First-principles data

Formula	System	Theory	Remark	Result
amorphous In-Ga-Zn-O (In:Ga:Zn = 1:2:1)	In atom (bonded to 5 O; to 6 O without the defect; 3.71 Å from the defect) at an O vacancy holding one H (charge +1; as H on metal; the missing O was bonded to 3 In and 1 Ga; nearest metals In at 1.9 Å, In at 2.5 Å, In at 2.6 Å, Ga at 2.7 Å and Zn at 3.0 Å)	LAK on r2SCAN geometries	such values missed their lab check, which had only other elements; a learned potential made the glass; includes a lasting rearrangement of the glass	quadrupole coupling C_Q of ¹¹⁵In -214 MHz
amorphous In-Ga-Zn-O (In:Ga:Zn = 10:1:1)	In atom (bonded to 5 O; 2.44 Å from the defect) at interstitial H (charge -1; as a hydroxyl; nearest metals In at 2.4 Å, In at 2.5 Å, In at 2.5 Å, In at 2.6 Å and In at 3.1 Å)	HSE06 on r2SCAN geometries	such values missed their lab check, which had only other elements; a learned potential made the glass; it may ionize in a larger cell; metals trap two of the electrons, and in HSE06 such forms are almost never as stable as charge +1; includes a lasting rearrangement of the glass	quadrupole coupling C_Q of ¹¹⁵In 245 MHz
amorphous In-Ga-Zn-O (In:Ga:Zn = 1:3:6)	In atom (bonded to 5 O at 2.08 to 2.63 Å), pristine structure from quench run 2	DFT-r2SCAN	such values missed their lab check, which had only other elements; a learned potential made the glass	quadrupole coupling C_Q of ¹¹⁵In 243 MHz; field-gradient asymmetry η 0.66
amorphous In-Ga-Zn oxide (In:Ga:Zn = 2:1:1)	In atom (bonded to 6 O at 2.06 to 2.21 Å), defect-free, quenched sample 4	LAK on r2SCAN geometries	such values missed their lab check, which had only other elements; a learned potential made the glass	quadrupole coupling C_Q of ¹¹⁵In -153 MHz
amorphous In2O3	In atom (bonded to 5 O at 2.07 to 2.34 Å), defect-free, quenched sample 1	DFT-r2SCAN	such values missed their lab check, which had only other elements; a learned potential made the glass	quadrupole coupling C_Q of ¹¹⁵In -149 MHz; field-gradient asymmetry η 0.73
amorphous InGaZnO4 (a-InGaZnO4)	In atom (bonded to 6 O; 3.57 Å from the defect) at an O vacancy holding one H (charge -1; as H on metal; the missing O was bonded to 1 In and 3 Ga; nearest metals Ga at 2.0 Å, Ga at 2.2 Å, Ga at 2.5 Å, In at 2.5 Å and In at 2.9 Å)	DFT-r2SCAN	such values missed their lab check, which had only other elements; a learned potential made the glass; metals trap two of the electrons, and in HSE06 such forms are almost never as stable as charge +1	quadrupole coupling C_Q of ¹¹⁵In 211 MHz; field-gradient asymmetry η 0.44
amorphous In-Ga-Zn-O (In:Ga:Zn = 2:2:1)	In atom (bonded to 6 O at 2.05 to 2.60 Å), pristine structure from quench run 3	LAK on r2SCAN geometries	such values missed their lab check, which had only other elements; a learned potential made the glass	quadrupole coupling C_Q of ¹¹⁵In -264 MHz
a-InZnO (In:Zn = 1:1)	In atom (bonded to 5 O and 1 H; to 6 O without the defect; 2.00 Å from the defect) at an O vacancy holding one H (charge -1; as H on metal; the missing O was bonded to 3 In and 1 Zn; nearest metals In at 1.7 Å, In at 2.3 Å, In at 2.5 Å, In at 2.5 Å and Zn at 3.5 Å)	DFT-r2SCAN	such values missed their lab check, which had only other elements; a learned potential made the glass; it may ionize in a larger cell; metals trap two of the electrons, and in HSE06 such forms are almost never as stable as charge +1	quadrupole coupling C_Q of ¹¹⁵In 124 MHz; field-gradient asymmetry η 0.38
a-InZnO (In:Zn = 5:1)	In atom (bonded to 5 O; 3.23 Å from the defect) at an O vacancy holding two H (charge +2; as one H on metal and a hydroxyl; the missing O was bonded to 3 In; nearest metals In at 2.1 Å, In at 2.1 Å, In at 2.3 Å, In at 3.4 Å and In at 3.6 Å)	DFT-r2SCAN	such values missed their lab check, which had only other elements; a learned potential made the glass; includes a lasting rearrangement of the glass	quadrupole coupling C_Q of ¹¹⁵In 155 MHz; field-gradient asymmetry η 0.35
a-InGaO (In:Ga = 1:1)	In atom (bonded to 5 O at 2.02 to 2.49 Å), pristine structure from quench run 3	r2SCAN with semicore states	such values missed their lab check, which had only other elements; a learned potential made the glass	quadrupole coupling C_Q of ¹¹⁵In 323 MHz
amorphous In-Ga-Zn-O (In:Ga:Zn = 2:1:2)	In atom (with a share of the trapped electrons; neighbours O at 2.10, 2.24, 2.32, 2.39 and 2.43 Å; nearest metal In at 2.83 Å; 2.41 Å from the defect) at interstitial H (charge -1; as a hydroxyl; nearest metals Ga at 2.3 Å, In at 2.4 Å, In at 2.6 Å, Zn at 2.7 Å and In at 2.9 Å)	HSE06 on r2SCAN geometries	such values missed their lab check, which had only other elements; a learned potential made the glass; metals trap two of the electrons, and in HSE06 such forms are almost never as stable as charge +1	quadrupole coupling C_Q of ¹¹⁵In -313 MHz; field-gradient asymmetry η 0.27
a-InGaO (In:Ga = 1:2)	In atom (bonded to 6 O; to 5 O without the defect; 3.75 Å from the defect) at interstitial H (charge -1; as H on metal; nearest metals In at 1.8 Å, Ga at 1.9 Å, Ga at 3.2 Å, In at 3.3 Å and Ga at 3.7 Å)	LAK on r2SCAN geometries	such values missed their lab check, which had only other elements; a learned potential made the glass; usually not the lowest form at this charge	quadrupole coupling C_Q of ¹¹⁵In 326 MHz
amorphous In-Ga-Zn-O (In:Ga:Zn = 4:2:3)	In atom (with a share of the trapped electrons; neighbours O at 2.13, 2.17 and 2.25 Å; nearest metal In at 2.95 Å; 1.88 Å from the defect) at an O vacancy holding one H (charge -1; as H on metal; the missing O was bonded to 3 In and 1 Zn; nearest metals In at 1.9 Å, In at 2.2 Å, In at 2.2 Å, In at 2.4 Å and Zn at 2.9 Å)	HSE06 on r2SCAN geometries	such values missed their lab check, which had only other elements; a learned potential made the glass; it may ionize in a larger cell; metals trap two of the electrons, and in HSE06 such forms are almost never as stable as charge +1	quadrupole coupling C_Q of ¹¹⁵In -237 MHz; field-gradient asymmetry η 0.62
amorphous In-Ga-Zn oxide (In:Ga:Zn = 5:1:3)	In atom (with a share of the trapped electrons; neighbours O at 2.06, 2.17, 2.30 and 2.39 Å; nearest metal In at 2.92 Å; 1.68 Å from the defect) at an O vacancy (charge 0; the missing O was bonded to 3 In and 1 Zn; nearest metals In at 1.7 Å, In at 1.8 Å, In at 2.7 Å, Zn at 2.7 Å and In at 3.6 Å)	DFT-r2SCAN	such values missed their lab check, which had only other elements; a learned potential made the glass; the sign means little, as η is near 1	quadrupole coupling C_Q of ¹¹⁵In 242 MHz; field-gradient asymmetry η 0.99
amorphous In-Ga-Zn-O (In:Ga:Zn = 3:1:2)	In atom (bonded to 5 O and 1 H; to 6 O without the defect; 1.90 Å from the defect) at interstitial H (charge -1; as H on metal; nearest metals Ga at 1.7 Å, In at 1.9 Å, Zn at 2.2 Å, Ga at 3.0 Å and In at 3.4 Å)	HSE06 on r2SCAN geometries	such values missed their lab check, which had only other elements; a learned potential made the glass; the structure isn't a minimum in HSE06; usually not the lowest form at this charge	quadrupole coupling C_Q of ¹¹⁵In 164 MHz
amorphous In-Ga-Zn-O (In:Ga:Zn = 1:3:2)	In atom (bonded to 6 O; 3.04 Å from the defect) at interstitial H (charge -1; as H on metal; nearest metals Zn at 1.6 Å, Ga at 2.2 Å, Zn at 2.7 Å, Ga at 2.9 Å and In at 3.0 Å)	HSE06 on r2SCAN geometries	such values missed their lab check, which had only other elements; a learned potential made the glass; usually not the lowest form at this charge	quadrupole coupling C_Q of ¹¹⁵In 197 MHz
amorphous In-Ga-Zn-O (In:Ga:Zn = 1:1:4)	In atom (bonded to 5 O; 2.56 Å from the defect) at interstitial H (charge +1; as a hydroxyl; nearest metals Zn at 2.3 Å, Ga at 2.5 Å, Zn at 2.5 Å, In at 2.6 Å and Zn at 2.9 Å)	LAK on r2SCAN geometries	such values missed their lab check, which had only other elements; a learned potential made the glass; includes a lasting rearrangement of the glass	quadrupole coupling C_Q of ¹¹⁵In 92 MHz
amorphous In-Ga-Zn oxide (In:Ga:Zn = 5:1:6)	In atom (bonded to 6 O at 2.08 to 2.24 Å), defect-free, quenched sample 3	LAK on r2SCAN geometries	such values missed their lab check, which had only other elements; a learned potential made the glass	quadrupole coupling C_Q of ¹¹⁵In -86 MHz
amorphous In-Ga oxide (In:Ga = 3:1)	In atom (bonded to 5 O; 3.40 Å from the defect) at an O vacancy holding one H (charge +1; as H on metal; the missing O was bonded to 1 In and 2 Ga; nearest metals Ga at 1.8 Å, Ga at 2.2 Å, In at 2.3 Å, In at 3.2 Å and Ga at 3.2 Å)	HSE06 on r2SCAN geometries	such values missed their lab check, which had only other elements; a learned potential made the glass	quadrupole coupling C_Q of ¹¹⁵In 238 MHz